Computed values

[Ta(NH$_{2}$O)(OH)$_{4}$(H$_{2}$O)] in water, distorted pentagonal bipyramidal, singlet, ligand bound by 1 O on N and 1 amine N; ligand, in any protonation state: hydroxylamine | B3LYP-D4/C-PCM with no outer waters | bond length from Ta to the ligand's O on N: 2.052 Å | bond length from Ta to the ligand's amine N: 2.210 Å | shortest bond length from Ta to hydroxide: 1.957 Å | longest bond length from Ta to hydroxide: 2.001 Å | bond length from Ta to water: 2.329 Å